| compound | space group | system | theory | Seebeck coefficient at 300 K and a carrier concentration of 1e+21 cm⁻³ [μV/K] |
|---|---|---|---|---|
| KSnAs | #186 | hole-type charge carriers | HSE06 with spin–orbit coupling | 16 |